Calculated properties

Formula  Case  Functional  Remark  Thermochemical threshold at 0 K [eV]
the gas-phase dissociative electron attachment e⁻ + RhO(OH)2 → RhO(OH)⁻ + OH  -  r2SCAN-D4//ωB97X-D3(BJ)  not checked against measurements  1.27
gas-phase electron-impact dissociative ionization e + AuCl2 → AuCl⁺ + Cl + 2e  -  PBE0-D3(BJ)//ωB97X-D3(BJ)  not checked against measurements  12.92
appearance of F⁺ from gaseous SiFClBr2 under electron impact (co-products: SiClBr2 + 2 e⁻)  -  ωB97M-V//ωB97X-D3(BJ)  not checked against measurements  23.92
gas-phase dissociative electron attachment e⁻ + MoO2Cl(NEtMe) → MoOCl(NEtMe)⁻ + O  -  B2GP-PLYP-D3(BJ)//ωB97X-D3(BJ)  not checked against measurements  5.62
the gas-phase dissociative electron attachment e⁻ + InFCl → InF⁻ + Cl  -  ωB97M-V//ωB97X-D3(BJ)  not checked against measurements  1.55
dissociative (e,2e) ionization of gas-phase ReO3(NH2) to NH2⁺ and neutral ReO3  -  ωB97M-V//ωB97X-D3(BJ)  not checked against measurements  15.04
the gas-phase dissociative electron attachment e⁻ + W(NO) → W + NO⁻  -  PBE0-D3(BJ)//ωB97X-D3(BJ)  not checked against measurements; a ground state's spin is unsure  2.87
gas-phase dissociative ionization e⁻ + Al(OMe)3 → Al(OMe)2⁺ + OCH3 + 2 e⁻  -  r2SCAN-D4//ωB97X-D3(BJ)  not checked against measurements  11.56
the gas-phase ion-pair formation e⁻ + (CH2SiCl2)2 → C2H4Cl3Si2⁺ (SMILES Cl[Si]1C[Si](Cl)(Cl)C1) (rearranged) + Cl⁻ + e⁻  parent molecule: 1,1,3,3-tetrachloro-1,3-disilacyclobutane  ωB97M-V//ωB97X-D3(BJ)  not checked against measurements  8.31
the gas-phase dissociative electron attachment e⁻ + GeCl3(OiPr) → GeCl2(OiPr) + Cl⁻  -  ωB97M-V//ωB97X-D3(BJ)  not checked against measurements  0.28
the gas-phase dissociative ionization e⁻ + GeH(vinyl) → GeH⁺ + C2H3 + 2 e⁻  -  ωB97M-V//ωB97X-D3(BJ)  not checked against measurements  10.83
gas-phase dissociative attachment (e + Ni(CO)2(PH3) → PH3 + Ni(CO)2⁻)  -  PBE0-D3(BJ)//ωB97X-D3(BJ)  not checked against measurements; the double hybrid and the other functionals disagree  0.51
the gas-phase dissociative electron attachment e⁻ + PMe2(iPr) → PMe2 + iPr⁻  -  PBE0-D3(BJ)//ωB97X-D3(BJ)  not checked against measurements  3.15
the gas-phase dissociative electron attachment e⁻ + AlH2(SH) → AlH(SH)⁻ + H  -  B2GP-PLYP-D3(BJ)//ωB97X-D3(BJ)  not checked against measurements  2.05
the gas-phase ion-pair formation e⁻ + TaF5(py) → TaF4(py)⁺ + F⁻ + e⁻  py: pyridine  ωB97M-V//ωB97X-D3(BJ)  not checked against measurements  9.00
dissociative (e,2e) ionization of gas-phase CoF2(NH2) to NH2⁺ and neutral CoF2  -  CCSD(T)//ωB97X-D3(BJ)  not checked against measurements  12.84